Relaxed structures from a DFT study of the reaction O-H* + SiMeCl3 → O-SiMeCl2* + HCl (first ligand exchange) on hydroxylated monoclinic HfO2(-111), with 2.3 terminal OH and 2.3 bridging OH per nm²

They can include metastable forms, forms that only their symmetry keeps from distorting, and reference structures, such as a clean host or a free molecule. Many lattices were held, and may come from another functional. Learned potentials proposed many of the starting structures, and made any amorphous part.

A slab (1 C, 2 Cl, 14 H, 36 Hf, 78 O and 1 Si atoms), relaxed in r2SCAN+rVV10 with the first 45 atoms held:
132
Lattice="11.8704 0 0 -4.9449 11.0328 0 0 0 27.5" pbc="T T F"
H 5.751 0.775 6.004
H 0.148 4.439 6
H 6.411 8.122 6.001
O 6.536 0.742 6.556
O 0.933 4.409 6.553
O 7.196 8.091 6.554
H 7.313 2.317 6.789
H 1.708 5.995 6.787
H -3.897 9.674 6.787
O 7.827 3.063 7.194
O 2.221 6.74 7.193
O -3.384 10.418 7.194
O 10.59 0.437 7.717
O 4.985 4.115 7.717
O -0.62 7.793 7.717
O 4.18 0.523 7.891
O -1.425 4.201 7.891
O 4.84 7.878 7.891
O 1.743 1.992 8.309
Hf 9.5 2.307 8.263
O 8.008 5.67 8.308
Hf 3.895 5.984 8.263
O 2.403 9.348 8.307
Hf -1.71 9.662 8.263
Hf 6.26 0.164 8.485
O 8.253 0.694 8.528
Hf 3.756 2.563 8.468
Hf 0.655 3.841 8.484
O 2.648 4.372 8.528
Hf -1.849 6.241 8.467
Hf 6.92 7.519 8.484
O -2.957 8.05 8.527
Hf 4.416 9.918 8.467
Hf 0.508 0.409 8.787
Hf 6.774 4.087 8.787
Hf 1.168 7.764 8.787
O 5.817 2.115 9.188
O 0.213 5.793 9.187
O 6.478 9.47 9.187
O -0.555 2.245 9.378
O 5.71 5.923 9.378
O 0.105 9.6 9.378
O 8.502 3.201 9.728
O 2.897 6.879 9.728
O -2.708 10.556 9.728
O 3.699 2.776 10.434
O -1.906 6.447 10.436
O 4.366 10.124 10.437
O 6.612 0.15 10.782
O 1.005 3.831 10.783
O 7.278 7.513 10.792
O 0.21 0.294 10.942
O 6.468 3.975 10.936
O 0.863 7.657 10.941
Hf 5.49 1.982 11.291
Hf -0.115 5.657 11.297
Hf 6.151 9.334 11.293
Hf -0.268 2.28 11.54
Hf 5.996 5.959 11.54
O 4.219 0.415 11.593
O -1.381 4.085 11.612
O 4.884 7.771 11.604
Hf 0.39 9.639 11.558
O 9.627 1.675 11.675
Hf 8.51 3.485 11.749
O 4.02 5.367 11.683
O -1.589 9.037 11.694
Hf -2.691 10.857 11.747
Hf 2.901 7.176 11.752
Hf 8.357 0.115 11.986
Hf 2.751 3.804 11.987
Hf -2.842 7.458 11.995
O 1.768 1.806 12.341
O 8.032 5.463 12.345
O 2.429 9.157 12.346
O 7.232 1.944 12.501
O 1.628 5.634 12.501
O -3.97 9.306 12.531
O 4.54 3.004 12.839
O -1.072 6.654 12.854
O 5.216 10.349 12.852
O -0.276 2.535 13.575
O 6.001 6.245 13.566
O 0.398 9.945 13.579
O 8.801 3.502 13.904
O 3.199 7.221 13.915
O -2.408 10.918 13.913
O 2.406 3.672 14.085
O -3.203 7.313 14.097
O 3.101 11.021 14.082
Hf 1.478 1.695 14.493
Hf 7.733 5.343 14.489
Hf 2.121 9.052 14.499
Hf -3.604 9.3 14.73
O 5.597 1.4 14.761
Hf 7.587 1.923 14.805
Hf 4.491 3.229 14.802
O -0.007 5.068 14.792
Hf 1.997 5.626 14.813
Hf -1.123 6.879 14.833
O 6.278 8.753 14.805
Hf 5.159 10.568 14.815
O 0.257 0.092 15.009
Hf -1.269 3.465 15.029
O 6.511 3.769 14.991
Hf 4.997 7.149 15.029
O 0.892 7.458 14.955
Hf -0.605 10.851 15.084
O -1.545 8.923 15.238
O 4.079 5.244 15.331
O 9.673 1.568 15.417
O 3.261 1.702 15.543
O -2.365 5.293 15.548
O 3.929 9.023 15.561
O 0.425 2.709 16.109
O 6.672 6.362 16.103
O 1.104 10.06 16.084
H 0.972 3.411 16.519
H 7.199 7.081 16.504
H 1.612 10.8 16.512
O 7.319 1.334 16.736
O 1.846 5.262 16.787
O -3.714 8.738 16.766
H 8.119 1.299 17.268
H 1.082 5.565 17.286
Cl -1.177 7.288 17.784
Cl -1.575 10.639 17.823
Si -2.621 8.817 17.91
C -3.291 8.707 19.617
H 8.032 7.767 19.735
H -3.982 9.535 19.795
H -2.497 8.746 20.366

A slab (1 C, 2 Cl, 14 H, 36 Hf, 78 O and 1 Si atoms), relaxed in r2SCAN+rVV10 with the first 45 atoms held:
132
Lattice="11.8704 0 0 -4.9449 11.0328 0 0 0 27.5" pbc="T T F"
H 5.751 0.775 6.004
H 0.148 4.439 6
H 6.411 8.122 6.001
O 6.536 0.742 6.556
O 0.933 4.409 6.553
O 7.196 8.091 6.554
H 7.313 2.317 6.789
H 1.708 5.995 6.787
H -3.897 9.674 6.787
O 7.827 3.063 7.194
O 2.221 6.74 7.193
O -3.384 10.418 7.194
O 10.59 0.437 7.717
O 4.985 4.115 7.717
O -0.62 7.793 7.717
O 4.18 0.523 7.891
O -1.425 4.201 7.891
O 4.84 7.878 7.891
O 1.743 1.992 8.309
Hf 9.5 2.307 8.263
O 8.008 5.67 8.308
Hf 3.895 5.984 8.263
O 2.403 9.348 8.307
Hf -1.71 9.662 8.263
Hf 6.26 0.164 8.485
O 8.253 0.694 8.528
Hf 3.756 2.563 8.468
Hf 0.655 3.841 8.484
O 2.648 4.372 8.528
Hf -1.849 6.241 8.467
Hf 6.92 7.519 8.484
O -2.957 8.05 8.527
Hf 4.416 9.918 8.467
Hf 0.508 0.409 8.787
Hf 6.774 4.087 8.787
Hf 1.168 7.764 8.787
O 5.817 2.115 9.188
O 0.213 5.793 9.187
O 6.478 9.47 9.187
O -0.555 2.245 9.378
O 5.71 5.923 9.378
O 0.105 9.6 9.378
O 8.502 3.201 9.728
O 2.897 6.879 9.728
O -2.708 10.556 9.728
O 3.702 2.766 10.434
O -1.907 6.447 10.434
O 4.361 10.123 10.44
O 6.616 0.15 10.788
O 1.005 3.828 10.779
O 7.269 7.513 10.79
O 0.208 0.296 10.941
O 6.472 3.974 10.938
O 0.864 7.654 10.937
Hf 5.496 1.978 11.293
Hf -0.115 5.655 11.293
Hf 6.142 9.341 11.307
Hf -0.268 2.279 11.542
Hf 5.995 5.957 11.541
Hf 0.392 9.637 11.545
O 4.224 0.415 11.605
O -1.382 4.09 11.611
O 4.883 7.768 11.624
O 9.626 1.681 11.679
O 4.018 5.362 11.671
O -1.589 9.039 11.68
Hf -2.695 10.857 11.747
Hf 8.511 3.491 11.75
Hf 2.901 7.172 11.751
Hf 8.367 0.112 12.004
Hf 2.754 3.797 11.98
Hf -2.85 7.468 11.983
O 1.769 1.802 12.346
O 8.034 5.474 12.346
O 2.424 9.15 12.355
O 7.24 1.945 12.511
O 1.626 5.625 12.497
O -3.97 9.308 12.519
O 4.551 3.011 12.838
O -1.066 6.681 12.843
O 5.207 10.358 12.867
O -0.273 2.547 13.569
O 5.985 6.197 13.573
O 0.379 9.909 13.573
O 8.795 3.535 13.913
O 3.182 7.191 13.907
O -2.406 10.895 13.909
O 2.426 3.664 14.074
O -3.2 7.326 14.089
O 3.085 11.006 14.1
Hf 1.467 1.694 14.502
Hf 7.733 5.351 14.497
Hf 2.114 9.037 14.505
O 5.593 1.396 14.741
O -0.017 5.074 14.734
O 6.253 8.741 14.74
Hf -3.611 9.296 14.742
Hf 7.59 1.927 14.8
Hf 4.494 3.217 14.802
Hf 1.977 5.605 14.795
Hf -1.121 6.889 14.809
Hf 5.146 10.56 14.864
O 0.252 0.091 14.965
Hf -1.264 3.472 15.031
O 6.508 3.771 15.011
Hf 4.989 7.148 15.016
O 0.891 7.449 15
Hf -0.605 10.833 15.045
O -1.564 8.921 15.342
O 9.658 1.585 15.378
O 4.052 5.252 15.401
O 3.267 1.678 15.55
O -2.35 5.338 15.572
O 3.902 8.982 15.55
O 0.412 2.716 16.085
O 6.668 6.38 16.103
O 1.067 10.068 16.095
H 0.929 3.465 16.494
H 7.194 7.099 16.507
H 1.589 10.817 16.497
O 7.315 1.312 16.724
O 1.693 5.005 16.722
O -3.884 8.838 16.756
H 8.105 1.267 17.272
H 2.485 4.962 17.266
Cl 5.679 10.497 17.777
Si -4.265 9.667 18.05
Cl 1.953 0.233 18.264
H 6.837 7.861 19.498
C 7.534 8.695 19.607
H -3.345 8.292 19.831
H 7.212 9.312 20.448

A slab (1 C, 2 Cl, 14 H, 36 Hf, 78 O and 1 Si atoms), relaxed in r2SCAN+rVV10 with the first 45 atoms held:
132
Lattice="11.8704 0 0 -4.9449 11.0328 0 0 0 27.5" pbc="T T F"
H 5.751 0.775 6.004
H 0.148 4.439 6
H 6.411 8.122 6.001
O 6.536 0.742 6.556
O 0.933 4.409 6.553
O 7.196 8.091 6.554
H 7.313 2.317 6.789
H 1.708 5.995 6.787
H -3.897 9.674 6.787
O 7.827 3.063 7.194
O 2.221 6.74 7.193
O -3.384 10.418 7.194
O 10.59 0.437 7.717
O 4.985 4.115 7.717
O -0.62 7.793 7.717
O 4.18 0.523 7.891
O -1.425 4.201 7.891
O 4.84 7.878 7.891
O 1.743 1.992 8.309
Hf 9.5 2.307 8.263
O 8.008 5.67 8.308
Hf 3.895 5.984 8.263
O 2.403 9.348 8.307
Hf -1.71 9.662 8.263
Hf 6.26 0.164 8.485
O 8.253 0.694 8.528
Hf 3.756 2.563 8.468
Hf 0.655 3.841 8.484
O 2.648 4.372 8.528
Hf -1.849 6.241 8.467
Hf 6.92 7.519 8.484
O -2.957 8.05 8.527
Hf 4.416 9.918 8.467
Hf 0.508 0.409 8.787
Hf 6.774 4.087 8.787
Hf 1.168 7.764 8.787
O 5.817 2.116 9.188
O 0.213 5.793 9.187
O 6.478 9.47 9.187
O -0.556 2.245 9.378
O 5.71 5.923 9.378
O 0.104 9.6 9.378
O 8.502 3.201 9.728
O 2.897 6.879 9.728
O -2.708 10.556 9.728
O 3.699 2.77 10.432
O -1.907 6.448 10.437
O 4.365 10.121 10.437
O 6.611 0.148 10.782
O 1.002 3.832 10.781
O 7.278 7.513 10.794
O 0.209 0.293 10.942
O 6.47 3.975 10.936
O 0.863 7.656 10.941
Hf 5.491 1.98 11.29
Hf -0.119 5.659 11.299
Hf 6.152 9.334 11.293
Hf -0.269 2.28 11.54
Hf 5.996 5.958 11.54
O 4.219 0.416 11.597
O -1.383 4.086 11.614
O 4.886 7.77 11.612
Hf 0.388 9.638 11.559
O 9.625 1.675 11.673
O 4.019 5.366 11.674
O -1.591 9.04 11.693
Hf -2.693 10.86 11.749
Hf 8.51 3.485 11.75
Hf 2.902 7.176 11.75
Hf 8.357 0.114 11.986
Hf 2.752 3.802 11.976
Hf -2.841 7.459 11.999
O 1.765 1.808 12.341
O 8.03 5.464 12.348
O 2.429 9.154 12.348
O 7.231 1.942 12.5
O 1.628 5.633 12.499
O -3.97 9.306 12.533
O 4.547 3.011 12.834
O -1.071 6.663 12.858
O 5.215 10.35 12.851
O -0.283 2.53 13.572
O 5.985 6.22 13.572
O 0.396 9.94 13.581
O 8.792 3.501 13.906
O 3.198 7.207 13.912
O -2.412 10.924 13.918
O 2.42 3.676 14.067
O -3.208 7.31 14.1
O 3.096 11.017 14.081
Hf 1.467 1.703 14.501
Hf 7.732 5.341 14.492
Hf 2.116 9.047 14.499
Hf -3.606 9.3 14.732
O 5.589 1.404 14.753
Hf 7.583 1.922 14.802
Hf 4.49 3.231 14.796
O -0.014 5.064 14.754
Hf 1.974 5.615 14.795
Hf -1.124 6.875 14.844
O 6.274 8.751 14.802
Hf 5.155 10.568 14.814
O 0.253 0.091 15.012
Hf -1.27 3.461 15.035
O 6.504 3.771 15.001
Hf 4.995 7.149 15.026
O 0.897 7.451 14.973
Hf -0.61 10.852 15.083
O -1.546 8.923 15.229
O 9.663 1.563 15.413
O 4.053 5.261 15.403
O 3.26 1.716 15.543
O -2.364 5.289 15.55
O 3.924 9.018 15.561
O 0.413 2.717 16.096
O 6.67 6.366 16.105
O 1.103 10.063 16.079
H 0.928 3.474 16.49
H 7.199 7.088 16.498
H 1.609 10.805 16.507
O 7.309 1.336 16.735
O 1.699 5.017 16.725
O -3.712 8.73 16.763
H 8.11 1.299 17.266
H 2.499 4.969 17.257
Cl -1.162 7.288 17.766
Cl -1.579 10.64 17.804
Si -2.606 8.8 17.899
C -3.267 8.701 19.611
H 8.066 7.757 19.739
H -3.965 9.524 19.788
H -2.469 8.751 20.353

A slab (1 C, 2 Cl, 14 H, 36 Hf, 78 O and 1 Si atoms), relaxed in r2SCAN+rVV10 with the first 45 atoms held:
132
Lattice="11.8704 0 0 -4.9449 11.0328 0 0 0 27.5" pbc="T T F"
H 5.751 0.775 6.004
H 0.148 4.439 6
H 6.411 8.122 6.001
O 6.536 0.742 6.556
O 0.933 4.409 6.553
O 7.196 8.091 6.554
H 7.313 2.317 6.789
H 1.708 5.995 6.787
H -3.897 9.674 6.787
O 7.827 3.063 7.194
O 2.221 6.74 7.193
O -3.384 10.418 7.194
O 10.59 0.437 7.717
O 4.985 4.115 7.717
O -0.62 7.793 7.717
O 4.18 0.523 7.891
O -1.425 4.201 7.891
O 4.84 7.878 7.891
O 1.743 1.992 8.309
Hf 9.5 2.307 8.263
O 8.008 5.67 8.308
Hf 3.895 5.984 8.263
O 2.403 9.348 8.307
Hf -1.71 9.662 8.263
Hf 6.26 0.164 8.485
O 8.253 0.694 8.528
Hf 3.756 2.563 8.468
Hf 0.655 3.841 8.484
O 2.648 4.372 8.528
Hf -1.849 6.241 8.467
Hf 6.92 7.519 8.484
O -2.957 8.05 8.527
Hf 4.416 9.918 8.467
Hf 0.508 0.409 8.787
Hf 6.774 4.087 8.787
Hf 1.168 7.764 8.787
O 5.817 2.115 9.188
O 0.213 5.793 9.187
O 6.478 9.47 9.187
O -0.555 2.245 9.378
O 5.71 5.923 9.378
O 0.105 9.6 9.378
O 8.502 3.201 9.728
O 2.897 6.879 9.728
O -2.708 10.556 9.728
O 3.704 2.769 10.434
O -1.906 6.453 10.435
O 4.362 10.127 10.44
O 6.617 0.151 10.788
O 1.006 3.83 10.778
O 7.272 7.513 10.791
O 0.206 0.297 10.941
O 6.473 3.976 10.94
O 0.864 7.653 10.938
Hf 5.496 1.978 11.295
Hf -0.117 5.657 11.292
Hf 6.143 9.342 11.307
Hf -0.269 2.281 11.54
Hf 5.997 5.959 11.543
Hf 0.393 9.637 11.539
O 4.224 0.415 11.603
O -1.384 4.091 11.603
O 4.883 7.767 11.616
O 9.627 1.682 11.685
O 4.02 5.361 11.674
O -1.588 9.04 11.681
Hf -2.696 10.854 11.746
Hf 8.512 3.492 11.75
Hf 2.903 7.17 11.751
Hf 8.369 0.111 12.004
Hf 2.755 3.797 11.978
Hf -2.852 7.473 11.989
O 1.77 1.803 12.34
O 8.034 5.477 12.348
O 2.426 9.15 12.351
O 7.24 1.946 12.51
O 1.626 5.623 12.498
O -3.971 9.309 12.519
O 4.548 3.007 12.841
O -1.069 6.678 12.846
O 5.202 10.344 12.87
O -0.267 2.567 13.564
O 5.992 6.216 13.577
O 0.384 9.909 13.565
O 8.796 3.54 13.912
O 3.188 7.187 13.904
O -2.405 10.899 13.908
O 2.43 3.662 14.076
O -3.2 7.334 14.101
O 3.083 11.008 14.101
Hf 1.47 1.7 14.489
Hf 7.737 5.356 14.497
Hf 2.118 9.034 14.499
O 5.59 1.399 14.74
O -0.013 5.074 14.742
Hf 7.588 1.932 14.796
Hf 4.491 3.215 14.807
Hf 1.979 5.606 14.795
Hf -1.118 6.889 14.811
O 6.264 8.748 14.784
Hf -3.609 9.311 14.764
O 0.24 0.114 14.935
Hf 5.143 10.566 14.868
Hf -1.264 3.473 15.031
O 6.504 3.774 14.998
Hf 4.99 7.151 15.026
O 0.896 7.447 14.995
Hf -0.598 10.829 15.032
O -1.55 8.918 15.335
O 9.657 1.593 15.371
O 4.056 5.252 15.4
O 3.898 8.976 15.537
O 3.258 1.666 15.571
O -2.349 5.337 15.572
O 0.418 2.712 16.092
O 6.668 6.366 16.11
O 1.069 10.068 16.09
H 0.934 3.472 16.485
H 1.591 10.818 16.49
H 7.186 7.02 16.607
O 7.311 1.319 16.719
O 1.7 4.996 16.72
O -3.825 9.085 16.793
H 8.094 1.276 17.276
H 2.49 4.962 17.267
Cl 5.523 10.489 17.727
H 1.503 1.032 17.85
Si -4.364 9.823 18.086
C 1.526 0.267 18.632
H -2.38 11.024 18.835
H 1.098 0.693 19.542
Cl 7.297 8.477 19.616

A slab (1 C, 3 Cl, 15 H, 36 Hf, 78 O and 1 Si atoms), relaxed in r2SCAN+rVV10 with the first 45 atoms held:
134
Lattice="11.8704 0 0 -4.9449 11.0328 0 0 0 27.5" pbc="T T F"
H 5.751 0.775 6.004
H 0.148 4.439 6
H 6.411 8.122 6.001
O 6.536 0.742 6.556
O 0.933 4.409 6.553
O 7.196 8.091 6.554
H 7.313 2.317 6.789
H 1.708 5.995 6.787
H -3.897 9.674 6.787
O 7.827 3.063 7.194
O 2.221 6.74 7.193
O -3.384 10.418 7.194
O 10.59 0.437 7.717
O 4.985 4.115 7.717
O -0.62 7.793 7.717
O 4.18 0.523 7.891
O -1.425 4.201 7.891
O 4.84 7.878 7.891
O 1.743 1.992 8.309
Hf 9.5 2.307 8.263
O 8.008 5.67 8.308
Hf 3.895 5.984 8.263
O 2.403 9.348 8.307
Hf -1.71 9.662 8.263
Hf 6.26 0.164 8.485
O 8.253 0.694 8.528
Hf 3.756 2.563 8.468
Hf 0.655 3.841 8.484
O 2.648 4.372 8.528
Hf -1.849 6.241 8.467
Hf 6.92 7.519 8.484
O -2.957 8.05 8.527
Hf 4.416 9.918 8.467
Hf 0.508 0.409 8.787
Hf 6.774 4.087 8.787
Hf 1.168 7.764 8.787
O 5.817 2.116 9.188
O 0.213 5.793 9.187
O 6.478 9.47 9.187
O -0.556 2.245 9.378
O 5.71 5.923 9.378
O 0.104 9.6 9.378
O 8.502 3.201 9.728
O 2.897 6.879 9.728
O -2.708 10.556 9.728
O 3.7 2.765 10.435
O -1.906 6.443 10.433
O 4.361 10.125 10.438
O 6.614 0.15 10.786
O 1.007 3.827 10.781
O 7.27 7.51 10.784
O 0.207 0.297 10.939
O 6.471 3.975 10.937
O 0.866 7.654 10.936
Hf 5.493 1.979 11.294
Hf -0.114 5.655 11.292
Hf 6.146 9.338 11.3
Hf -0.268 2.278 11.543
Hf 5.996 5.958 11.541
Hf 0.392 9.635 11.542
O 4.225 0.414 11.613
O -1.381 4.091 11.614
O 4.883 7.769 11.614
O 9.626 1.683 11.682
O 4.019 5.361 11.675
O -1.588 9.04 11.674
Hf 8.511 3.495 11.751
Hf 2.904 7.173 11.752
Hf -2.698 10.852 11.752
Hf 8.364 0.114 11.996
Hf 2.755 3.795 11.983
Hf -2.852 7.472 11.98
O 8.031 5.477 12.346
O 1.769 1.797 12.351
O 2.425 9.152 12.352
O 7.239 1.948 12.506
O 1.63 5.626 12.501
O -3.975 9.306 12.513
O 4.549 3.01 12.84
O -1.058 6.689 12.836
O 5.206 10.354 12.862
O -0.273 2.544 13.57
O 5.988 6.222 13.572
O 0.376 9.892 13.573
O 8.793 3.54 13.914
O 3.189 7.198 13.912
O -2.408 10.887 13.918
O 2.426 3.659 14.078
O -3.181 7.335 14.075
O 3.081 11.009 14.092
Hf 1.465 1.688 14.506
Hf 7.729 5.365 14.504
Hf 2.122 9.037 14.505
O 5.591 1.397 14.733
O -0.016 5.077 14.723
Hf 7.588 1.933 14.793
Hf 4.491 3.215 14.805
Hf 1.98 5.607 14.791
Hf -1.115 6.891 14.8
O 6.253 8.752 14.768
Hf -3.626 9.288 14.779
Hf 5.147 10.568 14.842
O 0.243 0.095 14.985
Hf -1.266 3.476 15.025
O 6.503 3.775 14.997
Hf 4.998 7.146 15.034
O 0.896 7.45 14.999
Hf -0.601 10.83 15.034
O 9.657 1.586 15.371
O 4.052 5.25 15.399
O -1.553 8.927 15.397
O 3.264 1.671 15.567
O -2.345 5.346 15.569
O 3.907 8.998 15.559
O 0.406 2.723 16.086
O 6.677 6.389 16.095
O 1.074 10.075 16.092
H 0.924 3.474 16.492
H 7.211 7.141 16.475
H 1.594 10.828 16.491
O 7.309 1.332 16.72
O 1.688 5.006 16.717
O -3.864 8.638 16.72
H -2.998 8.579 17.137
H 8.095 1.289 17.273
H 2.474 4.967 17.271
Cl 5.391 10.561 17.888
Cl 1.721 0.445 18.172
H 7.429 8.29 19.089
Si 7.038 10.687 19.135
C 7.36 9.041 19.879
H -3.577 9.062 20.446
Cl -0.415 0.992 20.584
H 6.542 8.784 20.557

A slab (1 C, 3 Cl, 15 H, 36 Hf, 78 O and 1 Si atoms), relaxed in r2SCAN+rVV10 with the first 45 atoms held:
134
Lattice="11.8704 0 0 -4.9449 11.0328 0 0 0 27.5" pbc="T T F"
H 5.751 0.775 6.004
H 0.148 4.439 6
H 6.411 8.122 6.001
O 6.536 0.742 6.556
O 0.933 4.409 6.553
O 7.196 8.091 6.554
H 7.313 2.317 6.789
H 1.708 5.995 6.787
H -3.897 9.674 6.787
O 7.827 3.063 7.194
O 2.221 6.74 7.193
O -3.384 10.418 7.194
O 10.59 0.437 7.717
O 4.985 4.115 7.717
O -0.62 7.793 7.717
O 4.18 0.523 7.891
O -1.425 4.201 7.891
O 4.84 7.878 7.891
O 1.743 1.992 8.309
Hf 9.5 2.307 8.263
O 8.008 5.67 8.308
Hf 3.895 5.984 8.263
O 2.403 9.348 8.307
Hf -1.71 9.662 8.263
Hf 6.26 0.164 8.485
O 8.253 0.694 8.528
Hf 3.756 2.563 8.468
Hf 0.655 3.841 8.484
O 2.648 4.372 8.528
Hf -1.849 6.241 8.467
Hf 6.92 7.519 8.484
O -2.957 8.05 8.527
Hf 4.416 9.918 8.467
Hf 0.508 0.409 8.787
Hf 6.774 4.087 8.787
Hf 1.168 7.764 8.787
O 5.817 2.116 9.188
O 0.213 5.793 9.187
O 6.478 9.47 9.187
O -0.556 2.245 9.378
O 5.71 5.923 9.378
O 0.104 9.6 9.378
O 8.502 3.201 9.728
O 2.897 6.879 9.728
O -2.708 10.556 9.728
O 3.702 2.766 10.43
O -1.911 6.447 10.432
O 4.371 10.13 10.44
O 6.614 0.147 10.798
O 1.006 3.829 10.77
O 7.275 7.525 10.795
O 0.21 0.291 10.946
O 6.47 3.976 10.934
O 0.858 7.659 10.942
Hf 5.498 1.979 11.292
Hf -0.115 5.655 11.286
Hf 6.144 9.341 11.296
Hf -0.266 2.281 11.536
Hf 5.994 5.961 11.536
O 4.224 0.414 11.598
O -1.386 4.088 11.591
O 4.882 7.768 11.594
Hf 0.381 9.641 11.59
O 9.634 1.669 11.691
Hf 8.512 3.483 11.748
O 4.026 5.365 11.675
Hf 2.898 7.175 11.746
O -1.604 9.039 11.685
Hf -2.681 10.865 11.752
Hf 8.363 0.11 12
Hf 2.757 3.805 11.967
Hf -2.85 7.461 11.983
O 1.774 1.807 12.333
O 8.027 5.464 12.338
O 2.425 9.158 12.338
O 7.238 1.948 12.503
O 1.622 5.631 12.481
O -3.973 9.318 12.56
O 4.549 3.003 12.831
O -1.077 6.67 12.837
O 5.208 10.293 12.883
O -0.266 2.583 13.551
O 6.01 6.274 13.572
O 0.343 9.879 13.622
O 8.805 3.529 13.911
O 3.194 7.174 13.891
O -2.364 10.918 13.937
O 2.43 3.696 14.048
O -3.222 7.322 14.082
O 3.098 11.024 14.084
Hf 1.48 1.72 14.478
Hf 7.745 5.345 14.48
Hf 2.105 9.034 14.47
O -0.018 5.074 14.736
Hf -3.592 9.336 14.69
O 5.588 1.403 14.794
Hf 7.589 1.923 14.81
Hf 4.492 3.234 14.793
Hf 1.973 5.613 14.791
Hf -1.126 6.886 14.8
O 0.239 0.125 14.886
Hf 5.154 10.573 14.857
Hf -1.256 3.471 15.026
O 6.507 3.777 14.956
Hf 4.988 7.145 15.031
O 0.887 7.44 14.99
O 6.345 8.753 15.006
Hf -0.6 10.871 15.219
O 9.681 1.573 15.379
O 4.063 5.274 15.409
O -1.647 8.863 15.355
O 3.247 1.75 15.521
O 3.922 8.969 15.484
O -2.356 5.34 15.574
O 1.219 10.058 16.033
O 0.42 2.722 16.067
O 6.652 6.288 16.126
H 0.943 3.467 16.479
H 1.681 10.76 16.547
O 1.704 4.989 16.712
H 7.183 6.895 16.652
O 7.367 1.402 16.753
O -3.623 9.629 17.03
H -2.638 9.819 17.228
H 8.167 1.39 17.286
H 2.495 4.939 17.256
Cl -1.053 10.779 17.721
Cl 5.39 10.14 17.78
Si -4.489 10.181 18.334
Cl 0.872 1.064 18.811
H 7.329 8.041 19.526
C 7.625 9.065 19.769
H -3.187 9.066 20.045
H 7.043 9.401 20.63

A slab (1 C, 3 Cl, 15 H, 36 Hf, 78 O and 1 Si atoms), relaxed in r2SCAN+rVV10 with the first 45 atoms held:
134
Lattice="11.8704 0 0 -4.9449 11.0328 0 0 0 27.5" pbc="T T F"
H 5.751 0.775 6.004
H 0.148 4.439 6
H 6.411 8.122 6.001
O 6.536 0.742 6.556
O 0.933 4.409 6.553
O 7.196 8.091 6.554
H 7.313 2.317 6.789
H 1.708 5.995 6.787
H -3.897 9.674 6.787
O 7.827 3.063 7.194
O 2.221 6.74 7.193
O -3.384 10.418 7.194
O 10.59 0.437 7.717
O 4.985 4.115 7.717
O -0.62 7.793 7.717
O 4.18 0.523 7.891
O -1.425 4.201 7.891
O 4.84 7.878 7.891
O 1.743 1.992 8.309
Hf 9.5 2.307 8.263
O 8.008 5.67 8.308
Hf 3.895 5.984 8.263
O 2.403 9.348 8.307
Hf -1.71 9.662 8.263
Hf 6.26 0.164 8.485
O 8.253 0.694 8.528
Hf 3.756 2.563 8.468
Hf 0.655 3.841 8.484
O 2.648 4.372 8.528
Hf -1.849 6.241 8.467
Hf 6.92 7.519 8.484
O -2.957 8.05 8.527
Hf 4.416 9.918 8.467
Hf 0.508 0.409 8.787
Hf 6.774 4.087 8.787
Hf 1.168 7.764 8.787
O 5.817 2.116 9.188
O 0.213 5.793 9.187
O 6.478 9.47 9.187
O -0.556 2.245 9.378
O 5.71 5.923 9.378
O 0.104 9.6 9.378
O 8.502 3.201 9.728
O 2.897 6.879 9.728
O -2.708 10.556 9.728
O 3.702 2.766 10.43
O -1.908 6.447 10.431
O 4.37 10.132 10.442
O 6.614 0.146 10.801
O 1.007 3.831 10.772
O 7.274 7.527 10.792
O 0.209 0.29 10.948
O 6.468 3.973 10.933
O 0.86 7.661 10.943
Hf 5.498 1.978 11.291
Hf -0.112 5.655 11.286
Hf 6.141 9.342 11.297
Hf -0.266 2.28 11.536
Hf 5.993 5.961 11.531
O 4.223 0.413 11.599
O -1.385 4.087 11.589
O 4.88 7.769 11.589
Hf 0.382 9.641 11.596
O 9.635 1.666 11.695
Hf 8.514 3.48 11.746
O 4.024 5.369 11.678
Hf 2.897 7.181 11.749
O -1.604 9.039 11.688
Hf -2.682 10.865 11.753
Hf 8.361 0.106 12.006
Hf 2.757 3.808 11.967
Hf -2.85 7.459 11.976
O 1.775 1.808 12.334
O 8.026 5.464 12.322
O 2.424 9.159 12.35
O 7.238 1.944 12.506
O 1.624 5.639 12.485
O -3.976 9.312 12.56
O 4.55 3.007 12.825
O -1.077 6.667 12.834
O 5.204 10.287 12.893
O -0.263 2.582 13.552
O 6.006 6.276 13.563
O 0.348 9.881 13.628
O 8.807 3.533 13.901
O 3.199 7.194 13.904
O -2.366 10.914 13.932
O 2.433 3.706 14.046
O -3.23 7.312 14.071
O 3.092 11.018 14.094
Hf 1.478 1.717 14.481
Hf 7.751 5.341 14.463
Hf 2.101 9.048 14.496
O -0.01 5.073 14.737
Hf -3.593 9.317 14.681
O 5.581 1.402 14.793
Hf 7.581 1.927 14.804
Hf 4.495 3.238 14.785
Hf 1.976 5.618 14.797
Hf -1.123 6.885 14.796
O 0.258 0.107 14.882
O 6.508 3.777 14.945
Hf 5.151 10.58 14.869
Hf -1.256 3.478 15.022
Hf 4.99 7.141 15.03
O 0.889 7.444 14.999
O 6.328 8.758 15.028
Hf -0.625 10.873 15.219
O -1.646 8.856 15.322
O 9.668 1.587 15.357
O 4.069 5.281 15.419
O 3.247 1.766 15.504
O 3.924 8.988 15.538
O -2.353 5.339 15.565
O 0.409 2.709 16.079
O 6.683 6.276 16.094
O 1.177 10.062 16.068
H 0.934 3.452 16.49
H 7.241 6.901 16.569
H 1.653 10.78 16.55
O 7.349 1.396 16.746
O 1.709 4.983 16.713
O -3.739 9.199 17.055
H 2.505 4.919 17.249
H 8.131 1.378 17.303
H -2.838 9.607 17.324
Cl -1.351 10.776 17.648
Cl 10.755 0.018 17.702
H 5.007 8.04 17.723
Si 6.971 9.421 18.214
H 6.26 7.047 18.537
C 5.795 8.033 18.483
H 5.304 8.23 19.441
Cl -3.952 9.864 19.95
